{"compound": "GaAl2P2As", "space_group": "Cm", "method": "PBE+D3(BJ)", "hole effective mass (harmonic mean over directions) [m₀]": 0.264}
{"compound": "SiGe", "space_group": "Cm", "method": "optB88-vdW", "hole effective mass (harmonic mean over directions) [m₀]": 0.128}
{"compound": "cubic perovskite barium titanate", "system": "under uniaxial strain of +1% in the [110] direction", "method": "rev-vdW-DF2", "hole effective mass (harmonic mean over directions) [m₀]": 1.095}
{"compound": "ordered Si0.5Ge2.5N4", "space_group": "Pm", "system": "+0.75% biaxial strain parallel to (010)", "method": "LDA", "remark": "doubtful", "hole effective mass (harmonic mean over directions) [m₀]": 6.780}
{"compound": "silicon", "space_group": "C2/m", "system": "under uniaxial strain of +2.4% in the [100] direction", "method": "PBEsol", "remark": "doubtful: the gap is so narrow that the bands may be inverted", "hole effective mass (harmonic mean over directions) [m₀]": 0.238, "lab value": "unstrained Si (diamond, Fd-3m): hole mass = 0.5 m_e (298 K)"}
{"compound": "Hf3S4Se2", "system": "nanosheet, uniaxial ΔL/L_0 = +1% along the in-plane direction orthogonal to a shortest lattice vector", "method": "LDA", "hole effective mass (harmonic mean over directions) [m₀]": 0.204}
{"compound": "ScGe2SbSe5", "space_group": "P3m1", "method": "revPBE", "hole effective mass (harmonic mean over directions) [m₀]": 0.712}
{"compound": "MgPbO2", "space_group": "P4mm", "method": "r²SCAN+D3(BJ)", "remark": "doubtful", "hole effective mass (harmonic mean over directions) [m₀]": 0.995}
{"compound": "ordered ZnS0.5Se0.5", "space_group": "P3m1", "method": "PBE", "hole effective mass (harmonic mean over directions) [m₀]": 0.317}
{"compound": "AgBiCl4", "system": "nanosheet, lattice parameters set to NaBiCl4 values", "method": "PBEsol", "remark": "doubtful", "hole effective mass (harmonic mean over directions) [m₀]": 1.327}
{"compound": "MnSbS3", "space_group": "R-3", "method": "r²SCAN+rVV10", "hole effective mass (harmonic mean over directions) [m₀]": 1.053, "largest atomic spin magnetic moment [μ_B]": 3.022}
{"compound": "ordered In0.75Ga0.25Se", "space_group": "P3m1", "method": "r²SCAN+D3(BJ)", "hole effective mass (harmonic mean over directions) [m₀]": 0.209}
{"compound": "ordered Sn0.5Ge0.5S", "space_group": "Pmn2_1", "method": "rev-vdW-DF2", "hole effective mass (harmonic mean over directions) [m₀]": 0.317}
{"compound": "YGa3N4", "space_group": "Pc", "method": "GLLB-SC", "remark": "doubtful", "hole effective mass (harmonic mean over directions) [m₀]": 0.651}
{"compound": "SrPbTi2O6", "space_group": "P4mm", "method": "PBEsol", "remark": "doubtful", "hole effective mass (harmonic mean over directions) [m₀]": 1.472}
{"compound": "SnSi5C6", "space_group": "C2", "system": "+0.8% biaxial strain parallel to (100)", "method": "GFN1-xTB (tight binding)", "hole effective mass (harmonic mean over directions) [m₀]": 0.825, "energy difference ΔE with respect to the unstrained lattice [meV per atom]": 1.982, "mean in-plane stress (negative in compression) [GPa]": 3.385}
{"compound": "NaAgIn2S4", "space_group": "C2/m", "method": "PW91", "hole effective mass (harmonic mean over directions) [m₀]": 0.880}
{"compound": "Cd7S5Se2", "space_group": "I-4m2", "method": "PBEsol", "hole effective mass (harmonic mean over directions) [m₀]": 0.249}
{"compound": "HfTiGe2O8", "space_group": "Pm", "system": "under uniaxial strain of +2.4% in the [010] direction", "method": "PBEsol", "remark": "doubtful", "hole effective mass (harmonic mean over directions) [m₀]": 3.485}
{"compound": "tin disulfide", "space_group": "Fd-3m", "system": "+2.25% biaxial strain parallel to (001)", "method": "PBE+D3(BJ)", "hole effective mass (harmonic mean over directions) [m₀]": 0.866, "energy difference ΔE with respect to the unstrained lattice [meV per atom]": 4.972, "mean in-plane stress (negative in compression) [GPa]": 1.422}
{"compound": "Sn2Ge3SiN8", "space_group": "C2", "system": "under biaxial strain of +3.6% in the (001) plane, other dimensions fixed", "method": "PBE", "remark": "doubtful", "hole effective mass (harmonic mean over directions) [m₀]": 1.705}
{"compound": "cubic SrF2", "space_group": "Fm-3m", "system": "+1.6% biaxial strain in the (110) plane", "method": "LDA", "hole effective mass (harmonic mean over directions) [m₀]": 2.082, "energy difference ΔE with respect to the unstrained lattice [meV per atom]": 1.921, "mean in-plane stress (negative in compression) [GPa]": 2.157}
{"compound": "SnSiGeO6", "space_group": "P1", "system": "-4.5% biaxial strain parallel to (001)", "method": "r²SCAN", "remark": "doubtful", "hole effective mass (harmonic mean over directions) [m₀]": 6.536}
{"compound": "Cd3ZnTe2Se2", "space_group": "Pm", "system": "under biaxial strain of -2.25% in the (001) plane, other dimensions fixed", "method": "PBEsol", "hole effective mass (harmonic mean over directions) [m₀]": 0.176, "energy difference ΔE with respect to the unstrained lattice [meV per atom]": 11.31, "mean in-plane stress (negative in compression) [GPa]": -2.731}
{"compound": "YSc2In2N5", "space_group": "Cm", "system": "-1% biaxial strain parallel to (001)", "method": "PBEsol", "hole effective mass (harmonic mean over directions) [m₀]": 0.479, "energy difference ΔE with respect to the unstrained lattice [meV per atom]": 3.040, "mean in-plane stress (negative in compression) [GPa]": -3.811}
{"compound": "Sc3Ga2AlN6", "space_group": "Cm", "system": "+0.8% biaxial strain parallel to (100)", "method": "AM05", "hole effective mass (harmonic mean over directions) [m₀]": 0.792}
{"compound": "CuH2AsO4", "space_group": "Pna2_1", "method": "PBE", "remark": "doubtful: the gap is so narrow that the bands may be inverted", "hole effective mass (harmonic mean over directions) [m₀]": 4.050}
{"compound": "calcium carbonate", "space_group": "Pnma", "system": "-1% biaxial strain parallel to (010)", "method": "PBE+D3(BJ)", "remark": "doubtful", "hole effective mass (harmonic mean over directions) [m₀]": 2.855}
{"compound": "In3Ga3S2Se4", "space_group": "Cm", "system": "under uniaxial strain of -2% in the [100] direction", "method": "rev-vdW-DF2", "hole effective mass (harmonic mean over directions) [m₀]": 0.147, "energy difference ΔE with respect to the unstrained lattice [meV per atom]": 1.068, "σ (uniaxial, tension positive) [GPa]": -0.585}
{"compound": "Sr2HfPbO6", "space_group": "I4/m", "system": "lattice parameters set to Sr2HfSnO6 values", "method": "PBE", "remark": "doubtful", "hole effective mass (harmonic mean over directions) [m₀]": 1.409}
{"compound": "Ca2NF", "space_group": "P-3m1", "method": "LDA", "remark": "doubtful", "hole effective mass (harmonic mean over directions) [m₀]": 4.393}
{"compound": "YAlGa4N6", "space_group": "Cm", "method": "PBE", "hole effective mass (harmonic mean over directions) [m₀]": 1.521}